According to GFN1-xTB (tight binding), BeAg2Br4 in I-42m has a lowest optical phonon at the zone centre (negative if imaginary) of 30.49 cm⁻¹.

At the DFT (PBEsol) level, TaV3N4 in Cmm2 shows a lowest optical phonon at the zone centre (negative if imaginary) of 241.7 cm⁻¹.

At the DFT (PBEsol) level, Cd4Cu in I4/mmm shows a lowest optical phonon at the zone centre (negative if imaginary) of 39.79 cm⁻¹.

At the HSE03 level, Hg2GaAl in C2/m shows a lowest optical phonon at the zone centre (negative if imaginary) of 44.57 cm⁻¹.